rev-vdW-DF2 gives NiCl2 adsorbed on Si-terminated NiSi2(111) precovered with 7.8 H per nm² (1.15 nm² cell) (remark: the layer rearranges into a higher form than its reference, and a lower one may exist; it may split as it lands) a shortest bond from adsorbate Ni to surface Si of 2.36 Å, a shortest bond from adsorbate Ni to surface Ni of 2.37 Å, a shortest bond from adsorbate Cl to surface Si of 2.26 Å and a longest Ni-Cl bond length within the adsorbate of 2.35 Å.